{"compound": "Sn3PtBa", "space_group": "I4mm", "system": "neutral platinum monovacancy (V_Pt), 25-atom cell, from the pure elements", "method": "DFT-r2SCAN", "formation energy [eV]": 2.23}
{"compound": "(100) Co2HoSi2 surface", "space_group": "I4/mmm", "system": "5.7 Å film", "method": "DFT-PBEsol", "work function [eV]": 4.16}
{"compound": "(101) Hf5Te4 surface", "space_group": "I4/m", "system": "7.0 Å film", "method": "r²SCAN+D3(BJ)", "surface energy [J/m2]": 1.36}
{"compound": "Ti7AgZn6O21", "space_group": "P1", "system": "middle pair", "method": "DFT-PBEsol", "remark": "doubtful: the cell isn't fully relaxed", "net spin moment of the cell [μB]": 2, "largest spin moment on one atom [μB]": 0.578, "interaction energy of the pair (negative for attraction) [eV]": -0.163}
{"compound": "Al3GaAs4", "space_group": "P-43m", "method": "DFT-PBEsol", "shear modulus (Hill average) [GPa]": 40.17, "Young's modulus (Hill average) [GPa]": 101.5, "elastic constant C11 [GPa]": 108.0, "elastic constant C12 [GPa]": 53.37, "elastic constant C44 [GPa]": 51.99, "Poisson's ratio (Hill average)": 0.264}
{"compound": "V2Ti3ZrC6", "space_group": "C2/m", "method": "DFT-PBEsol", "formation energy [eV/atom]": -0.74}
{"compound": "Sn3Ge3Si", "space_group": "Cm", "system": "arsenic replacing tin (As_Sn) (site 5 of 6), 1 in 18", "method": "optB88-vdW", "remark": "doubtful: it includes the strain energy of another functional's geometry", "substitution energy [eV]": 0.33}
{"compound": "NbTiPb2O6", "space_group": "Fm-3m", "system": "indium replacing lead (In_Pb), 1 in 8", "method": "DFT-HSE06", "substitution energy [eV]": -0.35}